Calculated properties

When CoNiSb (Cmcm) is calculated with r2SCAN meta-GGA, the net magnetic moment is 0.00 μB per atom.

When Al$_6$LaNdTh (P$\bar{6}$m2) is calculated with r2SCAN meta-GGA (remark: 4f moments left out), the net magnetic moment is 0.00 μB per atom.

When CoGa$_8$Lu$_2$ (P4/mmm) is calculated with r2SCAN meta-GGA, the net magnetic moment is 0.00 μB per atom.

When MgO$_9$Sr$_3$V$_2$ (P$\bar{3}$m1) is calculated with r2SCAN meta-GGA, the net magnetic moment is 0.00 μB per atom.